DFT results

GaAlN2 (space group P3m1), P3m1-type order, 50% pairs of dissimilar atoms
functional: SevenNet-0+D3(BJ) (machine-learned potential)
energy relative to the P3m1 order with 25% unlike pairs: 1.000 meV/atom

MoSiC2 (space group P63mc), P3m1 order with 50% unlike pairs
functional: PBEsol
remark: doubtful: it includes the strain energy of another functional's geometry
energy relative to the P3m1 order with 25% unlike pairs: 124.0 meV/atom

CdZnS2 (space group P3m1), P3m1-type order, 50% pairs of dissimilar atoms
functional: LDA
energy relative to the P3m1 order with 25% unlike pairs: 0.640 meV/atom